Computed values

CoFe3Ca2Si2P2 (C2, #5) was studied in DFT (r2SCAN), where its cell volume per atom equals 14.5 A^3/atom. Al3Cu3Ag2 (R32, #155) (at the lattice parameters of Ag2Zn3Al3) was studied in DFT-LDA, where its density of electronic states g(E) within roughly 0.2 eV on either side of the Fermi level equals 0.307 states/eV per atom. Within r2SCAN-L, ordered NaIn0.5Ga0.5Se2 (I-4, #82) (at 1.5 GPa) is found to have a cell volume per atom of 26.5 A^3/atom. Within PBEsol+SOC, FeMo2 (P-3m1, #164) (at 2.5 GPa) is found to have a density of electronic states g(E) within roughly 0.2 eV on either side of the Fermi level of 0.859 states/eV per atom, a maximum site-projected spin moment of 2.003 μB and a maximum magnitude of the site-projected orbital moment of 0.065 μB. Within DFT (r2SCAN), ordered Rb0.5K0.5LiSe (P4mm, #99) (at the lattice parameters of RbKLi2S2) is found to have a mean nearest-neighbor separation of 2.796 Å and an average nearest-neighbor distance at the 4-coordinate Se site of 2.558 Å. Within DFT (PBEsol), ordered Sc0.5In0.5N (R-3m, #166) is found to have a static εr of 43.0. Within DFT (PBEsol), SnBa2Te3 (C2/m, #12) is found to have a unit cell dimension a of 8.239 Å, a b of 4.759 Å, a c-axis lattice parameter of 11.72 Å, a calculated density of 5.609 g/cm3, a mean nearest-neighbor separation of 3.339 Å and a mean interatomic distance between barium and its 6 nearest neighbouring atoms of 3.440 Å. Within DFT (PBEsol), Ga2B4As3Bi3 (P3m1) (remark: without LO-TO splitting) is found to have a top zone-centre optical mode of 636 1/cm. Within DFT (r2SCAN), W3V2Zr2 (R-3m, #166) is found to have a calculated density of 11.91 g/cm3, a mean nearest-neighbor separation of 2.642 Å, a unit cell dimension a of 4.594 Å, a c-axis lattice parameter of 19.12 Å and an average nearest-neighbor distance at the 14-coordinate Zr site of 2.983 Å. GaInO3 II was studied in DFT (PBEsol) (remark: doubtful: the differences between the cells may be largely numerical noise or rounding), where its static εr equals 12.8. Within evGW0@r2SCAN, MgSrBa2S4 (Cmmm, #65) is found to have a calculated minimum direct band gap of 3.803 eV. MgB2GeO6 (R-3, #148) ((11-20) biaxial strain, ε = +4.5%) was studied in DFT (PBEsol), where its static εr equals 10.7.